DFT results

DFT-HSE06 predicts that a defect pair of a hydrogen interstitial defect and a hydrogen interstitial defect (H_i–H_i) in h-BN [P6_3/mmc] (at the measured lattice, charge +1, spin 1/2, about Cs symmetry, nucleus: B with 3 N at 1.43 to 1.46 Å, 2.95 Å from the atom with the most spin, mean of 2 alike) (remark: this charge is never the stable one) has a ¹¹B nuclear quadrupole coupling eQV_zz/h of 3.69 MHz, an EFG asymmetry parameter η of 0.11, a spin density integrated over the atom's Voronoi cell of 0.009 electrons, an integrated s spin density inside the atomic PAW sphere of -0.001 electrons and an integrated p spin density inside the atomic PAW sphere of 0.003 electrons.
LAK on r²SCAN geometries predicts that an O atom (neighbours Ga at 1.89 Å (which has 4 O), Zn at 1.96 Å (5 O), In at 2.14 Å (4 O), Zn at 2.16 Å (5 O); 2.71 Å from the defect) at interstitial H (charge -1; as H on metal; nearest metals Zn at 1.8 Å, In at 2.0 Å, Ga at 2.8 Å, Ga at 3.1 Å and In at 3.2 Å) in InGaZnO4 in the amorphous state (remark: such values missed their lab check; a learned potential made the glass; usually not the lowest form at this charge) has a ¹⁷O QCC (C_Q) of -3.70 MHz and an EFG asymmetry parameter η of 0.52.
PBE0-D3(BJ)//ωB97X-D3(BJ) predicts that the gas-phase dissociative electron attachment e⁻ + GeH3(OiPr) → GeH2(OiPr) + H⁻ (remark: not checked against measurements) has an Eth (thermochemical, 0 K) of 2.76 eV.
DD-r²SCAN gives a substitutional magnesium impurity (Mg_Si) in diamond cubic Si (net spin 3 μB at charge +1 and 2 μB at charge 0) (remark: the spin is unsure; such values missed their lab check) a free-to-bound emission linewidth at 0 K (electron capture in charge state +1) of 0.14 eV.